First-principles data

At the PBE+D3 level, triiron phosphide (Fe3P) (I-4, no. 82) shows an elastic constant C33 of 344 GPa, an elastic constant C44 of 100 GPa and an elastic constant C66 of 108 GPa. According to BEEF-vdW, zircon-type bismuth vanadium tetraoxide has an elastic constant C33 of 247 GPa, an elastic constant C44 of 34.6 GPa and an elastic constant C66 of 10.4 GPa. At the revPBE level, zinc-blende indium monoarsenide shows an elastic constant C33 of 66.7 GPa, an elastic constant C44 of 32.5 GPa and an elastic constant C66 of 32.5 GPa. Experiment gives it a C44 of 39.6 GPa (single crystal, 298 K, adiabatic). According to PBE0, ureyite (NaCrSi2O6) has an elastic constant C33 of 303 GPa, an elastic constant C44 of 76.0 GPa and an elastic constant C66 of 102 GPa.